DFT (r2SCAN) gives Bi4 Cd1 Mg1 Sn2 (I-4, tetragonal) a ρ of 6.612 g/cm³, a mean distance to the closest neighbouring atom of 2.900 angstrom, a lattice constant a of 6.749 angstrom, a cell parameter along the c axis of 13.34 angstrom and an average distance from the Bi site to its 4 nearest neighbors of 2.911 angstrom.